DFT results

Compound; Symmetry; System; Method; Remark; Cell volume per atom [Å3/atom]
Zr3S4Te2; P-3m1; biaxially strained by -0.5% in the (0001) plane; r²SCAN+rVV10; -; 25.3
Hf2TiS3Se3; P3m1; -; optB88-vdW; -; 22.7
SnGe2; Pnnm; -; GGA-PBEsol; -; 23.0
Ta2NbW5; P-4m2; -; GGA-PBEsol; -; 16.3
HfZrAg2Cu2Al2; P-4m2; -; PET-OMAD-S (machine-learned potential); -; 16.1
LuTlSSe; P-6m2; -; r²SCAN; -; 26.4
Sr2ZnO3; Imm2; -; SevenNet-l3i5+D3(BJ) (machine-learned potential); doubtful; 14.9
Rb5H4Cl; Immm; -; SevenNet-0 (machine-learned potential); -; 30.9
YScAl2N4; P4mm; -; HSE; -; 11.0
RbO; Cmce; -; GGA-PBEsol; -; 21.5
ZnGeO3; C2/c; -; r²SCAN; -; 11.2
Cs2PbF6; P-3m1; at 3 gigapascals; r²SCAN+rVV10; -; 17.6
TiZrIn; I4mm; -; HSE; -; 20.5
ZrIrGe; P-6m2; -; optB88-vdW; -; 17.1
Cu2CdSiSSe3; Cm; +0.8% uniaxial strain along [100]; r²SCAN+rVV10; -; 21.3
SrTiSi2O7; Cmcm; +0.75% uniaxial deformation along [001]; rigid-ion Morse (force field); -; 12.4